At the transition-state theory on r2SCAN+rVV10 level, the reaction [C3H7O]* + Mo(CO)6 → [C3H7O]Mo(CO)5* + CO at a full inhibitor layer of isopropanol (bound by iPrOH + OH* → C3H7O* + H2O; 3.6 per nm²) on a-Al2O3 with a surface OH coverage of 7.2 per nm² (supercell area 1.11 nm², p_gas = 10 Pa) (remark: not checked against measurements; one patch of a glass that a learned potential made; the slab has a lower form; with estimated vibrations) shows a log10(r_net / s⁻¹) per site at 150 °C, competing reactions neglected of -15.5, a log10(r_net / s⁻¹) per site at 250 °C, competing reactions neglected of -12.6 and a log10(r_net / s⁻¹) per site at 350 °C, competing reactions neglected of -10.6.